Calculated properties

## orthorhombic SrAg2Al [Pnma, orthorhombic]
DFT-r2SCAN results
EFG tensor eigenvalue Vzz for Sr: 3.34 ×10²¹ V/m²
asymmetry parameter η of the Sr EFG tensor: 0.65
unsigned quadrupole coupling constant (QCC) of Sr: 24.6 MHz
highest ν_NQR(Sr): 3.96 MHz
EFG tensor eigenvalue Vzz for Ag: 10.6 ×10²¹ V/m²
asymmetry parameter η of the Ag EFG tensor: 0.96

## orthorhombic Sc3Pd4Ge4 [Immm, orthorhombic]
DFT-r2SCAN results
EFG tensor eigenvalue Vzz for Pd: -4.23 ×10²¹ V/m²
asymmetry parameter η of the Pd EFG tensor: 0.00
unsigned quadrupole coupling constant (QCC) of Pd: 67.4 MHz
highest ν_NQR(Pd): 20.2 MHz

## cubic ordered In0.75Al0.25P [P-43m, cubic]
DFT-r2SCAN results
EFG tensor eigenvalue Vzz for In: 3.46 ×10²¹ V/m²
asymmetry parameter η of the In EFG tensor: 0.00
unsigned quadrupole coupling constant (QCC) of In: 64.6 MHz
highest ν_NQR(In): 10.8 MHz
EFG tensor eigenvalue Vzz for Al: 0.00 ×10²¹ V/m²
EFG tensor eigenvalue Vzz for P: -0.93 ×10²¹ V/m²

## Na3InPa2Te6 [C2/m]
r²SCAN+rVV10 results
EFG tensor eigenvalue Vzz for In: 3.16 ×10²¹ V/m²
asymmetry parameter η of the In EFG tensor: 0.10
unsigned quadrupole coupling constant (QCC) of In: 59.0 MHz
highest ν_NQR(In): 9.82 MHz